DFT results

| compound | space group | theory | remark | result |
|---|---|---|---|---|
| P4/mbm Ta3B2(100) on P42/mnm SnO2(100), fit 2 | - | r²SCAN+rVV10 with HSE06 band edges | this method failed a lab check: a barrier's change between two metals on one substrate | n-type Schottky barrier -0.218 eV; p-type Schottky barrier 3.07 eV |
| cubic NaF(100)/cubic K2PtCl6(100) junction | - | r²SCAN+rVV10 with HSE06 band edges | - | valence band offset ΔE_v (positive if lower in K2PtCl6) -2.32 eV; conduction band offset ΔE_c (positive if lower in K2PtCl6) 3.59 eV |
| Zr3P(2 3 1) | I-4 | DFT-r2SCAN | - | surface energy γ 1.86 J/m^2 |
| P42/nmc HfO2(001) on Pm-3m SrTiO3(100) | - | r²SCAN+rVV10 with HSE06 band edges | - | valence band offset ΔE_v (positive if lower in SrTiO3) -1.01 eV; conduction band offset ΔE_c (positive if lower in SrTiO3) 1.96 eV |